Simulation summary

Within r²SCAN, tremolite Ca₂Mg₅Si₈O₂₄H₂ is found to have a formation energy of -3.00 eV/atom. As measured, it has a formation enthalpy of -12360 kJ/mol (298 K).

Within r²SCAN, Zr2Au3 [I4/mmm] is found to have a formation energy of -0.59 eV/atom.

monoclinic Mo₂Ba₄LiN₇ [P2/c] was studied in r²SCAN, where its formation energy equals -1.04 eV/atom.

monoclinic CaNa₄Si₂Se₆ [C2] was studied in r²SCAN, where its formation energy equals -1.27 eV/atom.

trigonal TcLiNaBr₆ [P3̄1c] was studied in r2SCAN+rVV10, where its formation energy equals -1.10 eV/atom.

monoclinic ScPaSr₂As₄ [P2/m] was studied in r2SCAN+rVV10, where its formation energy equals -1.44 eV/atom.

monoclinic Pm₂BaF₈ [C2/m] was studied in r²SCAN, where its formation energy equals -4.39 eV/atom.

Within r²SCAN, monoclinic Zr₂Y₃CaN₆ [C2/m] is found to have a formation energy of -1.87 eV/atom.

monoclinic ReCuSr₂N₄ [P2₁/m] was studied in r²SCAN, where its formation energy equals -0.78 eV/atom.

Within r²SCAN, YAlGe2 [I4/mmm] is found to have a formation energy of -0.49 eV/atom.

Pd6Cu2Sb [C2/m] was studied in r²SCAN, where its formation energy equals -0.19 eV/atom.

triclinic V₄RhS₈ [P1̄] was studied in r²SCAN, where its formation energy equals -1.06 eV/atom.

Within r²SCAN, monoclinic GaCu₂SeS₂ [Cc] is found to have a formation energy of -0.54 eV/atom.

Within r²SCAN, hexagonal Fe₃BaGe₂ [P6₃/mmc] is found to have a formation energy of -0.21 eV/atom.

monoclinic Au₂Sr₃P₄ [C2/m] was studied in r²SCAN, where its formation energy equals -0.91 eV/atom.

Within r²SCAN, V7Os [I4/mmm] is found to have a formation energy of -0.23 eV/atom.

Within r²SCAN, hexagonal Sn₃Rh₆SrSi [P6̄m2] is found to have a formation energy of -0.64 eV/atom.

Within r²SCAN, orthorhombic Zn₂TlF₅ [Cmcm] is found to have a formation energy of -2.37 eV/atom.

CaAg2Sn [Pmmn] was studied in r²SCAN, where its formation energy equals -0.35 eV/atom.

C11H15BO3 [P-1] was studied in r2SCAN+rVV10, where its formation energy equals -0.37 eV/atom.

Within r2SCAN+rVV10, monoclinic HoNd₂Rb₃Te₆ [C2/m] is found to have a formation energy of -1.66 eV/atom.

orthorhombic InTb₃S₆ [Pnnm] was studied in r²SCAN, where its formation energy equals -2.00 eV/atom.

orthorhombic U₂KCs₂O₇ [Cmcm] was studied in r2SCAN+U, where its formation energy equals -2.93 eV/atom.

monoclinic GaAuRb₂H₆ [Cm] was studied in r²SCAN, where its formation energy equals -0.25 eV/atom.